First-principles data

Crystal	Space group	System	Theory	Result
stannite Cu2ZnSiTe4	-	Sb substitutional on Te, 1 in 16	r²SCAN	lattice constant a 5.960 Å; lattice constant c 11.96 Å; mean distance from the doped site to its 4 nearest neighbours 2.555 Å; change in volume per atom -0.313 %
Zr4CoAg	P4/mcc	-	r²SCAN	lattice constant a 6.615 Å; lattice constant c 5.445 Å; density 7.412 g/cm³; mean distance to the nearest neighbour 2.695 Å; shortest distance between two atoms 2.689 Å
Hf2AgZn2	P4/mbm	-	r²SCAN	lattice constant a 6.702 Å; lattice constant c 3.952 Å; density 11.15 g/cm³; mean distance to the nearest neighbour 2.614 Å; shortest distance between two atoms 2.479 Å
orthorhombic BeSiN2	-	Cl substitutional on N (site 1 of 2), 3.12% Cl	HSE	lattice constant a 5.013 Å; lattice constant b 5.758 Å; lattice constant c 4.707 Å; mean distance from the doped site to its 4 nearest neighbours 2.203 Å; change in volume per atom 2.541 %
fluorite-type PtIn2	-	Na substitutional on In, 1 in 16	r²SCAN	lattice constant a 6.412 Å; mean distance from the doped site to its 4 nearest neighbours 2.865 Å; change in volume per atom 0.404 %
modified-fluorite RuO2	-	Hf substitutional on Ru, 1 in 8	r²SCAN	lattice constant a 4.885 Å; mean distance from the doped site to its 6 nearest neighbours 2.083 Å; change in volume per atom 2.940 %
K2SnI6	P21/c	-	r²SCAN	lattice constant a 8.042 Å; lattice constant b 8.369 Å; lattice constant c 13.89 Å; density 4.145 g/cm³; mean distance to the nearest neighbour 3.043 Å; β of the conventional cell 124.8 °
CdZnSiO4	Cm	Au substitutional on Zn (3-fold site), 1 in 4	r²SCAN	lattice constant a 10.64 Å; lattice constant b 5.628 Å; lattice constant c 6.251 Å; mean distance from the doped site to its 3 nearest neighbours 2.038 Å; change in volume per atom 1.641 %